First-principles data

magnesium aluminum germanide Mg2Al3Ge4 (space group P-3m1, no. 164) / r2SCAN / energy of formation: 0.1 eV per atom
lead cadmium titanium oxide PbCd5Ti7O20 (space group P1, no. 1) / LDA / energy of formation: -2.6 eV per atom
KMnOBr2 (space group P4/mbm) / r2SCAN+rVV10 / energy of formation: -1.6 eV per atom
O6TeTi2 (space group P21, no. 4) / r2SCAN+D4 / energy of formation: -2.6 eV per atom
NiGaSb (space group F-43m) / r2SCAN / energy of formation: -0.2 eV per atom
FLa2N (space group R-3m, no. 166) / r2SCAN / energy of formation: -2.2 eV per atom
B2Lu4N2Y (space group P-3m1, no. 164) / r2SCAN / energy of formation: -1.1 eV per atom
magnesium scandium sulfide (space group Fd-3m, no. 227) / r2SCAN / energy of formation: -2.1 eV per atom
lithium thallium nitride Li3TlN (space group P3m1, no. 156) / r2SCAN+rVV10 / energy of formation: -0.3 eV per atom
zinc iridium telluride ZnIr2Te4 (space group Fd-3m, no. 227) / r2SCAN+rVV10 / energy of formation: -0.3 eV per atom
HLuS (space group P63/mmc, no. 194) / r2SCAN+D4 / energy of formation: -1.7 eV per atom
B19 PtV / r2SCAN / energy of formation: -0.7 eV per atom
CsTlO (space group F-43m) / r2SCAN+rVV10 / energy of formation: -1.0 eV per atom
FNSr (space group C2/m, no. 12) / rev-vdW-DF2 / energy of formation: -2.3 eV per atom
Ba8S16SiTi3 (space group Cm, no. 8) / r2SCAN / energy of formation: -2.1 eV per atom
Lu2Hf2TaAg3 (space group P4/nmm) / r2SCAN / energy of formation: -0.1 eV per atom